Simulation summary

formula, space group, expt., theory, result
NaLiPbBr4, Imma, -, HSE06 hybrid DFT, computed band gap 4.02 eV
Au₅Zn₄Al, P4/mmm, -, r2SCAN meta-GGA, volume 15.7 Å³/atom
BaZr₂N₃, Immm, -, r2SCAN meta-GGA, mean Bader basin volume (Ba) 23.6 Å³; mean Bader basin volume (Zr) 12.3 Å³; mean Bader basin volume (N) 15.6 Å³
Ca₃Pb(CO₃)₄, R32, -, r2SCAN meta-GGA, "electrons per atom (filled shells, O 2p) 4.9; band centre from the valence band top (filled shells, O 2p) -3.23 eV"
Ni₂PdCu₉, P4/mmm, -, r2SCAN meta-GGA, formation energy -0.01 eV/atom
YZrNi8B2, P6/mmm, -, r2SCAN meta-GGA, states at the Fermi level per eV per atom of its element (Y 4d) 0.28; states at the Fermi level per eV per atom of its element (Zr 4d) 0.67; states at the Fermi level per eV per atom of its element (Ni 3d) 0.47; states at the Fermi level per eV per atom of its element (B 2p) 0.27
MgIn₄, P4/mmm, -, r2SCAN meta-GGA, interband ε2 (0.5 eV) 175; interband ε2 (0.75 eV) 126; interband ε2 (1 eV) 103; interband ε2 (1.25 eV) 55; interband ε2 (1.5 eV) 29; interband ε2 (2 eV) 12
NaFe₃Cl₁₂, R3c, -, r2SCAN+U+rVV10, mean Bader charge (Na) 0.89 e; mean Bader charge (Fe) 1.59 e; mean Bader charge (Cl) -0.47 e
Tl3GdBr6, C2, -, HSE06 hybrid DFT, computed band gap 3.90 eV
Li3Pu2TiS6, C2/m, -, r2SCAN meta-GGA, "band centre from the valence band top (filled shells, S 3p) -3.37 eV"
6R-lead diiodide, R3̄m, "PbI2 (CdI2 type, P-3m1): longitudinal speed of sound 1.975 km/s (298 K, Hill average of single-crystal elastic constants, Brillouin scattering), transverse speed of sound 1.03 km/s (298 K, Hill average of single-crystal elastic constants, Brillouin scattering), Debye temperature 99.4 K (298 K, from elastic constants, Hill average of single-crystal elastic constants, Brillouin scattering)", r2SCAN+rVV10, bulk over shear modulus 2.18; longitudinal sound speed 1.95 km/s; transverse sound speed 1.04 km/s; mean sound speed 1.16 km/s; Debye temperature 99 K; minimum lattice thermal conductivity 0.18 W/(m K)
IrPt₂Zn₆, C2/m, -, r2SCAN meta-GGA, unscreened plasma energy of free electrons 6.00 eV; least unscreened plasma energy over polarisations 4.94 eV; lowest plasmon 15.71 eV; plasmonic quality −ε1/ε2 at 633 nm 0.34; sunlight absorbed by an opaque piece 35 %; daylight through a 10 nm film 27 %
Li2RhAl, F-43m, -, r2SCAN meta-GGA, colour CIELAB (L*) 85; colour CIELAB (a*) 0.00; colour CIELAB (b*) 4; colour CIELAB (C*) 4
Cs2HI, R-3m, -, r2SCAN+rVV10 shifted to the HSE06 gap, onset of direct absorption at 1 per μm 4.08 eV; computed onset above band gap 0.11 eV; onset of direct absorption at 10 per μm 4.49 eV; direct absorption at 589 nm 0.00 per μm; efficiency of an ideal solar cell 0.5 μm thick by direct absorption 0.0 %
CeGdS3, Pnma, -, r2SCAN meta-GGA, formation energy -2.40 eV/atom
LiBa₂N, P4₂/nmc, -, r2SCAN+rVV10, formation energy -0.45 eV/atom
WPdPt₂, P4/mmm, -, r2SCAN meta-GGA, absorption of a small sphere in water (400 to 700 nm) 10 μm²/μm³; absorption of a small sphere in water (700 to 1350 nm) 3.5 μm²/μm³
Ca₂AuGe₂, C2/m, -, r2SCAN meta-GGA, plasma frequency 3.14 eV; rms Fermi velocity 5.41 ×10⁵ m/s; resistivity times mean free path 28.1 ×10⁻¹⁶ Ω m²; lowest plasma frequency 2.02 eV; highest plasma frequency 3.96 eV; resistivity times mean free path along best axis 19.2 ×10⁻¹⁶ Ω m²
MgCrBO4, Pnma, -, r2SCAN+U, elastic constant (C11) 257 GPa; elastic constant (C12) 101 GPa; elastic constant (C13) 97.3 GPa; elastic constant (C22) 304 GPa; elastic constant (C23) 123 GPa; elastic constant (C33) 403 GPa
Y₃NiCu₃, C2/m, -, r2SCAN meta-GGA, volume 19.8 Å³/atom
ZrFePt₂, I4/mmm, -, r2SCAN meta-GGA, states at the Fermi level 0.46 per eV per atom
W₄Mn₃, P6/mmm, -, r2SCAN meta-GGA, field gradient Vzz (Mn) -2.87 ×10²¹ V/m²; field gradient's asymmetry (Mn) 0.05; quadrupole coupling size (Mn) 22.9 MHz; highest NQR line (Mn) 6.86 MHz
Sc₃Sn₂, P4/mbm, -, r2SCAN meta-GGA, interband ε2 (3 eV) 11; interband ε2 (5 eV) 10
MgCu₃Zn₉, C2/m, -, r2SCAN meta-GGA, volume 14.1 Å³/atom